Calculated properties

At the PBE+D3(BJ) level, a neutral S vacancy (site 4 of 4) in HfZrS4 (P-3m1) (36-atom cell) (remark: doubtful) shows a total spin magnetic moment of the cell of 0.105 μB and a maximum local spin moment of 0.016 μB. At the PBEsol+D3(BJ) level, v_Si⁰ in stishovite (silicon dioxide) (P4₂/mnm, tetragonal) (24-atom host supercell) (remark: doubtful: the moment doesn't fit the electron count, so bands are partly filled on this k-mesh) shows a total spin magnetic moment of the cell of 3.108 μB and a maximum local spin moment of 0.526 μB. According to DFT (PBE), N substituting for O (site 1 of 8) in MgZnO2 (P3m1) (12.5% N) (remark: doubtful) has a total spin magnetic moment of the cell of 0.177 μB and a maximum local spin moment of 0.086 μB. At the DFT (r2SCAN) level, Mg_Mn in ilmenite-type MnNiO₃ (25% Mg-doped) (remark: not the ground state) shows a total spin magnetic moment of the cell of 15 μB and a maximum local spin moment of 3.063 μB. At the B3LYP level, Gaᵢ⁰ in Cu₂ScGaO₄ (P3̄m1, trigonal) (32-atom host supercell) (remark: doubtful) shows a total spin magnetic moment of the cell of 0.500 μB and a maximum local spin moment of 0.085 μB. At the DFT (PBE) level, v_Ga⁰ (site 5 of 5) in Ga₅AlN₃P₃ (P3m1, trigonal) (48-atom host supercell) (remark: doubtful: the moment doesn't fit the electron count, so bands are partly filled on this k-mesh) shows a total spin magnetic moment of the cell of 1.16 μB and a maximum local spin moment of 0.156 μB. At the DFT (PBE) level, Ni_Cu in chalcopyrite copper aluminum sulfide (I4̄2d, tetragonal) (1 of 8 replaced) shows a total spin magnetic moment of the cell of 1 μB and a maximum local spin moment of 0.728 μB. At the PBE+D3(BJ) level, N_O (6-fold site) in RbNaH₂O₂ (Pm, monoclinic) (1 of 12 replaced) shows a total spin magnetic moment of the cell of 1 μB and a maximum local spin moment of 0.593 μB. At the DFT (r2SCAN) level, v_Sc⁰ (site 2 of 2) in Sc₄InN₅ (R3̄m, rhombohedral) (30-atom host supercell) (remark: doubtful: the moment doesn't fit the electron count, so bands are partly filled on this k-mesh) shows a total spin magnetic moment of the cell of 1.882 μB and a maximum local spin moment of 0.198 μB. At the DFT (PBEsol) level, Ge_Ti⁰ (site 2 of 2) in GeTi₂VO₈ (Cmm2, orthorhombic) (24-atom host supercell) shows a total spin magnetic moment of the cell of 1.992 μB and a maximum local spin moment of 0.890 μB. At the DFT (PBE) level, a neutral La vacancy (site 5 of 5) in La5YO9 (P3m1) (45-atom cell) shows a total spin magnetic moment of the cell of 3 μB and a maximum local spin moment of 0.145 μB. At the rev-vdW-DF2 level, Liᵢ⁰ in BaPbTi₂O₆ (I4mm, tetragonal) (30-atom host supercell) (remark: doubtful) shows a total spin magnetic moment of the cell of 0.125 μB and a maximum local spin moment of 0.112 μB. At the DFT (PBEsol) level, v_Li⁰ (next to 1 Br and 3 Cl) in Li₂ClBr (P3m1, trigonal) (36-atom host supercell) (remark: doubtful: the moment doesn't fit the electron count, so bands are partly filled on this k-mesh) shows a total spin magnetic moment of the cell of 0.854 μB and a maximum local spin moment of 0.151 μB. At the DFT (PBEsol) level, Se_I in B1 sodium iodide (1 of 16 replaced) shows a total spin magnetic moment of the cell of 1 μB and a maximum local spin moment of 0.408 μB. At the DFT (r2SCAN) level, Ge_Sc in ScAl₃O₆ (R3, rhombohedral) (1 of 4 replaced) shows a total spin magnetic moment of the cell of 1 μB and a maximum local spin moment of 0.348 μB. According to PBE+D3(BJ), Cd_In (next to 3 As and 1 P) in In₃P₂As (P3m1, trigonal) (1 of 12 replaced) (remark: doubtful) has a total spin magnetic moment of the cell of 0.210 μB and a maximum local spin moment of 0.027 μB. At the DFT (LDA) level, P_C in carbon (Fmmm, orthorhombic) (1 of 48 replaced) (remark: doubtful: the moment doesn't fit the electron count, so bands are partly filled on this k-mesh) shows a total spin magnetic moment of the cell of 0.505 μB and a maximum local spin moment of 0.039 μB. According to DFT (PBEsol), a neutral Al vacancy (4-fold site) in Al2CTe (R3m) (28-atom cell) (remark: doubtful: the moment doesn't fit the electron count, so bands are partly filled on this k-mesh) has a total spin magnetic moment of the cell of 1.188 μB and a maximum local spin moment of 0.323 μB. According to DFT (r2SCAN), N substituting for O (next to 2 Sn) in Ba3Ti2SnO9 (Cmm2) (11.1% N) has a total spin magnetic moment of the cell of 1 μB and a maximum local spin moment of 0.581 μB. According to DFT (PBE), v_Ti⁰ in TiCuAl (P3m1, trigonal) (27-atom host supercell) (remark: doubtful: the moment doesn't fit the electron count, so bands are partly filled on this k-mesh) has a total spin magnetic moment of the cell of 1.386 μB and a maximum local spin moment of 0.192 μB. At the DFT (PBE) level, In_Cd (site 2 of 2) in Cd₃MnS₄ (I4̄2m, tetragonal) (1 of 12 replaced) (remark: doubtful: the moment doesn't fit the electron count, so bands are partly filled on this k-mesh) shows a total spin magnetic moment of the cell of 19.22 μB and a maximum local spin moment of 4.046 μB. At the DFT (r2SCAN) level, Ti substituting for Ga in Ga2AlN3 (Imm2) (1 in 10) shows a total spin magnetic moment of the cell of 0.926 μB and a maximum local spin moment of 0.602 μB. At the DFT (PBE) level, v_Ca⁰ in cesium calcium hydride (R3̄m, rhombohedral) (45-atom supercell, -1% in-plane biaxial strain, (111)-oriented in the ordered crystal's frame) shows a total spin magnetic moment of the cell of 2 μB and a maximum local spin moment of 0.097 μB. At the DFT (PBE) level, Fe_Al (site 2 of 2) in Al₃BN₄ (Cmc2₁, orthorhombic) (1 of 18 replaced) shows a total spin magnetic moment of the cell of 5 μB and a maximum local spin moment of 3.279 μB. According to DFT (PBEsol), Sb substituting for S in rock-salt MgS (Fm-3m) (1 in 27) has a total spin magnetic moment of the cell of 1 μB and a maximum local spin moment of 0.243 μB. At the DFT (PBE) level, Br_Sr⁰ in strontium bromide (Pnma, orthorhombic) (24-atom host supercell) shows a total spin magnetic moment of the cell of 1 μB and a maximum local spin moment of 0.241 μB. At the PBE+D3(BJ) level, As_S in In₃GaSe₃S (P3m1, trigonal) (-3% biaxial strain in the (0001) plane (indexed on the ordered cell), 1 in 4) (remark: doubtful: the moment doesn't fit the electron count, so bands are partly filled on this k-mesh) shows a total spin magnetic moment of the cell of 0.555 μB and a maximum local spin moment of 0.058 μB. At the DFT (PBE) level, Cu_Mg in perovskite potassium magnesium trifluoride (Pm3̄m, cubic) (12.5% Cu-doped) shows a total spin magnetic moment of the cell of 1 μB and a maximum local spin moment of 0.763 μB. At the DFT (PBEsol) level, Se_F in strontium hydride fluoride (I4̄m2, tetragonal) (doped at 1 in 8, biaxially strained by +0.75% in the (001) plane) shows a total spin magnetic moment of the cell of 1 μB and a maximum local spin moment of 0.319 μB. According to DFT (PBEsol), a neutral Sn interstitial in Cu2CoSnS4 (I-42m) (32-atom cell) (remark: doubtful) has a total spin magnetic moment of the cell of 2.047 μB. At the DFT (LDA) level, In_Si in willemite-II silicon nitride (8.33% In-doped) shows a total spin magnetic moment of the cell of 1 μB and a maximum local spin moment of 0.074 μB. According to DFT (PBE), N substituting for O (site 5 of 7) in Cd2Zn5O7 (R3m) (4.76% N) (remark: doubtful: the moment doesn't fit the electron count, so bands are partly filled on this k-mesh) has a total spin magnetic moment of the cell of 0.750 μB and a maximum local spin moment of 0.225 μB.